First-principles data

PBE+D3(BJ) predicts that GaBNAs (P-6m2) (+1% uniaxial strain along [11-20]) has a calculated band gap of 0.60 eV. rVV10 gives MgGe2TiO5 (P3m1) (remark: doubtful: the smearing may have much effect on the result) a calculated smallest direct gap of 0.157 eV. LDA predicts that tetragonal ordered CdS₀.₈Se₀.₂ (I4/mmm) (remark: doubtful) has a density of states within about 0.2 eV of the Fermi level of 0.098 states/eV per atom. r2SCAN+D3(BJ) gives monoclinic NbPtTe₄ (P2/m) (at 4.5 gigapascals) a lattice constant a of 5.666 Å, a lattice constant b of 3.797 Å, a lattice constant c of 6.904 Å, a density of 8.926 g/cm³, a mean distance to the nearest neighbour of 2.705 Å and a shortest distance from Te to its first shell of neighbours of 2.658 Å. mBJ gives trigonal titania (P3₂21) (remark: doubtful) a hole mass (harmonic mean over directions) of 2.401 m_e. Experimentally, TiO2 (anatase, I41/amd) has a hole mass of 0.8 m_e. PBE predicts that tetragonal CuSnP₂ (I-42d) has a lattice constant a of 5.565 Å, a lattice constant c of 11.21 Å, a density of 4.669 g/cm³ and a mean distance to the nearest neighbour of 2.356 Å. LDA gives cubic trimanganese silicide (Pm-3m) (keeping the Ni₃Si lattice) a density of states within about 0.2 eV of the Fermi level of 1.216 states/eV per atom, a spin polarisation near the Fermi level of 36.11 % and a largest spin moment on one atom of 1.313 μB. As measured, unstrained Mn3Si (DO3, Fm-3m) has an ordered moment of 0.19 μB (for Mn, A,C site). rev-vdW-DF2 predicts that hexagonal ordered W₀.₅Mo₀.₅Te₂ (P-6m2) (biaxial ε_∥ = -2.4%, (0001) plane) has a mean in-plane stress, positive in tension of -3.997 GPa.